1. monoclinic AgRuTe₄ (102̄) [P2/m]: r²SCAN E_surf 0.48 J m⁻²
2. monoclinic VTe₂I₂ (111) [C2/m]: r2SCAN+D4 E_surf 0.14 J m⁻²
3. orthorhombic Ti₂Ge (101) [Pnma]: r²SCAN E_surf 1.85 J m⁻²
4. Cr3Si-type Nb₃Os (321): r²SCAN E_surf 2.89 J m⁻²